Calculated properties

PBEsol predicts that a (110) slab of K2Li2SnTe4 (ca. 9 Å thick, in the ordered crystal's own setting) has a lattice parameter along the a axis of 7.396 Å, a unit-cell parameter b of 8.638 Å, a nearest-neighbor distance averaged over all atoms of 2.900 Å and a thickness between the outermost atoms of 7.787 Å. r2SCAN predicts that a two-dimensional (2D) nanosheet of RhGaSe3 has a lattice parameter along the a axis of 3.762 Å, a unit-cell parameter b of 6.348 Å and a thickness between the outermost atoms of 6.883 Å. PBEsol gives a (001) slab of ZrWSi (ca. 8 Å thick, in the ordered crystal's own setting) a lattice parameter along the a axis of 3.507 Å, a unit-cell parameter b of 6.923 Å, a nearest-neighbor distance averaged over all atoms of 2.587 Å and a thickness between the outermost atoms of 6.534 Å. r2SCAN gives germanium incorporated on the antimony sublattice in CsRbCd2Sb2 in P-3m1, No. 164 (1 of 8 replaced) a lattice parameter along the a axis of 4.831 Å, a c-axis length of 11.48 Å, an average of the 3 shortest interatomic distances from the doping site of 2.652 Å and a relative change in mean atomic volume of -1.213 %. r2SCAN gives boron incorporated on the sulfur sublattice in Pd3AgS4 in P42/m, No. 84 (1 of 16 replaced) a lattice parameter along the a axis of 6.629 Å, a c-axis length of 6.607 Å, an average of the 4 shortest interatomic distances from the doping site of 2.204 Å and a relative change in mean atomic volume of -0.944 %. PBEsol predicts that LaAu3Ge in Cm, No. 8 has a lattice parameter along the a axis of 7.279 Å, a unit-cell parameter b of 6.481 Å, a c-axis length of 5.369 Å, a D_calc of 12.75 g/cc, a nearest-neighbor distance averaged over all atoms of 2.653 Å and a conventional-cell β of 124.4 degrees. r2SCAN predicts that Mg2Ni3As in R-3m, No. 166 has a lattice parameter along the a axis of 4.994 Å and a c-axis length of 11.19 Å. r²SCAN+D3(BJ) gives antimony incorporated on the tellurium sublattice (site 1 of 2) in In4Te2SeS in R3m, No. 160 (1 of 8 replaced) (remark: doubtful: the k-mesh, or the interpolation on it, may be too coarse) a lattice parameter along the a axis of 4.147 Å, a c-axis length of 50.69 Å and an average of the 3 shortest interatomic distances from the doping site of 2.784 Å. r2SCAN predicts that Nb3W4 in R3, No. 146 has a lattice parameter along the a axis of 12.04 Å and a c-axis length of 2.782 Å. r2SCAN gives aluminum incorporated on the silicon sublattice (next to 9 Ir and 1 Ni) in Ir3NiSi2 in Pmc21, No. 26 (1 of 8 replaced) a lattice parameter along the a axis of 3.941 Å, a unit-cell parameter b of 7.492 Å, a c-axis length of 5.260 Å, an average of the 10 shortest interatomic distances from the doping site of 2.612 Å and a relative change in mean atomic volume of 0.047 %. PBEsol gives CoGa3 in P42/mnm, No. 136 a lattice parameter along the a axis of 6.192 Å, a c-axis length of 6.378 Å, a D_calc of 7.282 g/cc, a nearest-neighbor distance averaged over all atoms of 2.350 Å and a closest atom–atom distance of 2.346 Å. Experimentally, CoGa3 (P42/mnm) has a = 6.26, c = 6.48 Å (CoGa3 type, tP16). r2SCAN predicts that In3GaAl4As8 in Pm, No. 6 has a lattice parameter along the a axis of 8.246 Å, a unit-cell parameter b of 4.122 Å and a c-axis length of 12.38 Å. r2SCAN predicts that A15 Ta3Sn has a lattice parameter along the a axis of 5.293 Å, a D_calc of 14.81 g/cc, a nearest-neighbor distance averaged over all atoms of 2.725 Å and a mean nearest-neighbour (NN) distance of tin for a coordination number of 12 of 2.959 Å. In the lab, Ta3Sn (Pm-3n) shows a = 5.28 Å (A15, high state of order). PBEsol predicts that ScPb2 in P21/m, No. 11 has a lattice parameter along the a axis of 4.334 Å, a unit-cell parameter b of 4.425 Å, a c-axis length of 8.212 Å, a D_calc of 10.05 g/cc, a nearest-neighbor distance averaged over all atoms of 3.110 Å and a mean nearest-neighbour (NN) distance of lead for a coordination number of 8 of 3.195 Å. r2SCAN gives tellurium incorporated on the selenium sublattice (site 3 of 3) in wurtzite-stannite Cu2CdGeSe4 (1 of 16 replaced) a lattice parameter along the a axis of 8.144 Å, a unit-cell parameter b of 6.924 Å, a c-axis length of 6.649 Å, an average of the 4 shortest interatomic distances from the doping site of 2.623 Å and a relative change in mean atomic volume of 1.427 %. r2SCAN gives Zn3Al2Se6 in R3, No. 146 a lattice parameter along the a axis of 6.871 Å and a c-axis length of 19.32 Å. r2SCAN gives Pb substituting for Ta (next to 6 C) in TaNbCN in P3m1 (1 in 12) a lattice parameter along the a axis of 3.040 Å, a c-axis length of 16.56 Å, an average of the 6 shortest interatomic distances from the doping site of 2.358 Å and a relative change in mean atomic volume of 1.517 %. r2SCAN predicts that lead incorporated on the aluminum sublattice (next to 4 As) in GaAl3PAs3 in Amm2, No. 38 (1 of 18 replaced) has a lattice parameter along the a axis of 4.005 Å, a unit-cell parameter b of 7.996 Å, a c-axis length of 11.31 Å, an average of the 4 shortest interatomic distances from the doping site of 2.723 Å and a relative change in mean atomic volume of 1.813 %. r2SCAN gives ZrIrCo4 in F-43m a lattice parameter along the a axis of 6.762 Å. r2SCAN gives La2Pd5PtSi in Cm, No. 8 a lattice parameter along the a axis of 10.04 Å, a unit-cell parameter b of 5.818 Å, a c-axis length of 6.649 Å, a D_calc of 10.18 g/cc, a nearest-neighbor distance averaged over all atoms of 2.547 Å and a conventional-cell β of 119.8 degrees. r2SCAN predicts that molybdenum incorporated on the germanium sublattice in inverse Heusler Fe2CoGe (25% Mo-doped) (remark: doubtful) has a lattice parameter along the a axis of 5.722 Å, an average of the 8 shortest interatomic distances from the doping site of 2.479 Å and a relative change in mean atomic volume of 1.845 %. HSE06 gives Zn7S5Se2 in Imm2, No. 44 a lattice parameter along the a axis of 3.892 Å, a unit-cell parameter b of 27.25 Å and a c-axis length of 5.499 Å. r2SCAN predicts that mercury incorporated on the cadmium sublattice (site 7 of 7) in Cd7Se5Te2 in R3m, No. 160 (1 of 21 replaced) has a lattice parameter along the a axis of 4.425 Å, a c-axis length of 75.84 Å, an average of the 4 shortest interatomic distances from the doping site of 2.741 Å and a relative change in mean atomic volume of 0.116 %. r2SCAN predicts that platinum incorporated on the magnesium sublattice in normal spinel MgAl2O4 (1 of 8 replaced) has a lattice parameter along the a axis of 8.124 Å, an average of the 4 shortest interatomic distances from the doping site of 2.086 Å and a relative change in mean atomic volume of 1.483 %. r2SCAN gives magnesium incorporated on the silicon sublattice (site 3 of 4) in SiGe in R3, No. 146 (1 of 24 replaced) a lattice parameter along the a axis of 6.773 Å, a c-axis length of 19.53 Å, an average of the 4 shortest interatomic distances from the doping site of 2.547 Å and a relative change in mean atomic volume of 1.078 %. r2SCAN gives HfWNiSi3 in Pm, No. 6 a lattice parameter along the a axis of 3.652 Å, a unit-cell parameter b of 3.642 Å, a c-axis length of 6.876 Å, a D_calc of 9.520 g/cc, a nearest-neighbor distance averaged over all atoms of 2.492 Å and a mean nearest-neighbour (NN) distance of tungsten for a coordination number of 10 of 2.596 Å. r2SCAN predicts that silver incorporated on the platinum sublattice in Ir2Pt in P-3m1, No. 164 (1 of 9 replaced) has a lattice parameter along the a axis of 2.745 Å, a c-axis length of 6.714 Å, an average of the 12 shortest interatomic distances from the doping site of 2.766 Å and a relative change in mean atomic volume of 0.273 %. r2SCAN predicts that Ir3RhAl6 in P3m1, No. 156 has a lattice parameter along the a axis of 4.171 Å and a c-axis length of 10.24 Å. PBEsol predicts that zinc incorporated on the aluminum sublattice in CoNi3Al4 in Cmmm, No. 65 (12.5% Zn-doped) has a lattice parameter along the a axis of 5.690 Å, a unit-cell parameter b of 11.42 Å, a c-axis length of 2.854 Å, an average of the 8 shortest interatomic distances from the doping site of 2.485 Å and a relative change in mean atomic volume of -0.255 %. r2SCAN gives antimony incorporated on the arsenic sublattice (site 2 of 2) in Ba2GeAs2 in P21/c, No. 14 (1 of 16 replaced) a lattice parameter along the a axis of 8.830 Å, a unit-cell parameter b of 9.793 Å, a c-axis length of 7.737 Å, an average distance from the impurity site to its closest neighbour of 2.587 Å and a relative change in mean atomic volume of 1.015 %. r2SCAN gives nickel incorporated on the gold sublattice (8-fold site) in CaAu5 in P6/mmm, No. 191 (1 of 30 replaced) a lattice parameter along the a axis of 5.542 Å, a c-axis length of 4.605 Å, an average of the 8 shortest interatomic distances from the doping site of 2.644 Å and a relative change in mean atomic volume of -1.384 %. r2SCAN gives molybdenum incorporated on the tantalum sublattice in Ta4V3Rh in P4/mmm, No. 123 (1 of 16 replaced) a lattice parameter along the a axis of 4.435 Å, a c-axis length of 6.309 Å, an average of the 8 shortest interatomic distances from the doping site of 2.693 Å and a relative change in mean atomic volume of -0.490 %.